DFT results

MGGAC predicts that Rb2Se5 in C2/m (keeping the K2Se5 lattice) has an electron band mass of 0.68 m_e.